compound  symmetry  experiment  functional  formation energy [eV/atom]
cubic Rb₂KInCl₆  #225  -  r²SCAN+rVV10  -2.0
Li5Co3O8  F222  -  r²SCAN+U  -1.6
cubic MoReO₆  #225  -  DFT (PBE)  -1.8
RuRh3Pd6  P3m1  -  DFT (PBE)  0.0
rhombohedral Pa₈Ni₆In  #148  -  HSE06 hybrid DFT  -0.3
orthorhombic Ti₂WC₃  #71  -  r2SCAN meta-GGA  -0.7
Fe2RhPt  I4/mmm  -  r2SCAN meta-GGA  -0.2
cubic LiPrPtSn  #216  -  r2SCAN meta-GGA  -0.9
orthorhombic Cs₂OsO₄  #38  -  r2SCAN meta-GGA  -1.5
tetragonal Sc₂Co₂In  #127  -  r2SCAN meta-GGA  -0.3
monoclinic BiCuO₂  #11  -  DFT (PBE)  -0.9
orthorhombic NiSe  #29  NiSe (phase not stated): formation enthalpy = -74.9 kJ/mol (298 K)  r2SCAN meta-GGA  -0.2
orthorhombic YFe₃Co₂  #66  -  r2SCAN meta-GGA  -0.1
orthorhombic KAuSb  #63  -  r2SCAN meta-GGA  -0.5
BeCN2  Pna21  -  r2SCAN meta-GGA  -0.5
cubic BaF₂  -  formation enthalpy = -287 kcal/mol, or -4.149 eV/atom (fluorite type, 298 K)  DFT (PBE)  -3.9